crystal; space group; case; method; remark; result; measured
Yb5(PO4)3(OH); P63; -; r2SCAN; with spin-orbit coupling; energy relative to competing phases 66 meV atom⁻¹; -
Sc2Hf3Si3; P63/mcm; -; r2SCAN; -; heat of formation -0.8 eV per atom; -
ZrTc4Ge2; P42/mnm; -; PBEsol; -; B_0 232 GPa; -
IrV3O9; P-6c2; -; r2SCAN; -; B_0 51 GPa; -
Na8SrZnW2N8; C2; -; an optimally tuned hybrid (PBE-based, with a spin-orbit correction); -; theoretical energy difference ΔE_g between the smallest direct and fundamental band gaps using the optimally tuned (OT) hybrid 0.00 eV; -
La2Cu2O5; Pbam; -; r2SCAN+U; -; magnetic moment 0.0 Bohr magnetons per atom; -
VOF3; Imm2; -; r2SCAN+rVV10; -; heat of formation -2.9 eV per atom; -
Sc29S35; R-3; -; r2SCAN; -; atomic volume 20 Å³/atom; -
LiBe2BO4; Pmn21; -; r2SCAN; -; magnetic moment 0.0 Bohr magnetons per atom; -
chalcopyrite CdGeAs2; I-42d; -; r2SCAN; -; atomic volume 25 Å³/atom; -
Ta3Se; P4/nmm; -; r2SCAN+rVV10; -; "modulus of elasticity in shear 54 GPa; Young's modulus of elasticity 136 GPa"; -
Na3GaO(O2)2; P-1; -; r2SCAN; -; atomic volume 13 Å³/atom; -
Ti2CuAl3(11-20); R-3m; -; r2SCAN; -; surface energy σ 1.9 J m-2; -
BiAs3O6; Pc; -; r2SCAN; -; magnetic moment 0.0 Bohr magnetons per atom; -
HgGaS2Cl; P21; -; r2SCAN+rVV10; -; atomic volume 24 Å³/atom; -
GeTe2; P21/c; -; r2SCAN+rVV10; -; "modulus of elasticity in shear 9 GPa; Young's modulus of elasticity 23 GPa"; -
TaGe; P213; (100) surface; r2SCAN; -; surface energy σ 2.0 J m-2; -
NaSiNS; Pca21; -; r2SCAN; -; "modulus of elasticity in shear 47 GPa; Young's modulus of elasticity 116 GPa"; -
Ag3AsS4; Pmn21; -; r2SCAN; -; B_0 47 GPa; -
YIn2(BO3)3; P-3c1; -; evGW0; -; theoretical E_gap 6.5 eV; -
Li2Mg2W2O9; P3c1; -; r2SCAN; -; "ρ 6.06 g/cm^3; energy relative to competing phases 13 meV atom⁻¹; cohesive energy of the solid 5.78 eV per atom"; -
Cd3BeO4; Pnma; -; r2SCAN; -; heat of formation -1.6 eV per atom; -
Nb6PdAu(312); Pm-3; -; r2SCAN; -; surface energy σ 2.4 J m-2; -
CsHf12B27; P-3m1; -; r2SCAN; -; atomic volume 13 Å³/atom; -
Li2MgNi2CuAs3; Amm2; -; r2SCAN; -; "ρ 5.69 g/cm^3; energy relative to competing phases 74 meV atom⁻¹; cohesive energy of the solid 3.45 eV per atom; density of states at the Fermi level 0.43 per eV per atom"; -
VO2; I4/m; -; r2SCAN; -; "ρ 3.83 g/cm^3; energy relative to competing phases 79 meV atom⁻¹; cohesive energy of the solid 6.01 eV per atom"; "VO2 (P21/c): density 4.65 g/cm³; VO2 (monoclinic, P21/c): cohesive energy 5.9241 eV per atom (0 K)"
InGaAs2; Pmc21; -; the study of doping limits (r2SCAN, against HSE06's band edges); -; "E_pin(p-type) − E_VBM -0.85 eV; n-type pinning energy below the CBM -0.80 eV"; -
Ta2S3; P63/mmc; -; r2SCAN; -; atomic volume 18 Å³/atom; -
MgPtCl4; Cmmm; -; HSE06; -; theoretical E_gap 2.8 eV; -
K3Cu3As2S6; R32; -; HSE06; -; heat of formation -0.6 eV per atom; -
CoNi5RuPt5; Pmmm; -; r2SCAN; -; "ρ 15.08 g/cm^3; energy relative to competing phases 37 meV atom⁻¹; cohesive energy of the solid 5.31 eV per atom; density of states at the Fermi level 0.86 per eV per atom"; -
CeNi4Si; Cmmm; (110) surface; RPBE; on the CeNi side of (110), with the saddle 0.26 eV below the gas; RPBE activation energy for N2 dissociation from the gas phase 0.00 eV; -